DFT results

| Crystal | Symmetry | Case | Theory | Remark | Result |
|---|---|---|---|---|---|
| HfZrO₄ | Pc | C–N complex (C_O–N_O), polar orthorhombic phase, Hf and Zr in alternate (001) planes, charge 0, spin 1/2, on the O site with 2 Hf and 2 Zr at a mean 2.19 Å and the O site with 2 Hf and 2 Zr at a mean 2.19 Å, about C1 symmetry, nucleus: Zr with 6 O at 2.01 to 2.77 Å, 1 N at 2.17 Å and 1 C at 2.20 Å, 2.2 Å from the atom with the most spin | HSE06 | - | quadrupole coupling eQVzz/h of ⁹¹Zr 64.5 MHz; field-gradient asymmetry η 0.27; net spin on the atom (in its Voronoi cell) 0.006 electrons; net s spin on the atom (in its PAW sphere) -0.001 electrons; net d spin on the atom (in its PAW sphere) 0.002 electrons |
| monoclinic ZrO₂ | - | Cl–F complex (Cl_O–Fᵢ), charge -1, spin 1/2, on the O site with 3 Zr at a mean 2.09 Å, about C1 symmetry, nucleus: Zr with 7 O at 2.06 to 2.28 Å, 3.16 Å from the atom with the most spin | HSE06 | not checked against measurements | quadrupole coupling eQVzz/h of ⁹¹Zr -9.93 MHz; field-gradient asymmetry η 0.16 |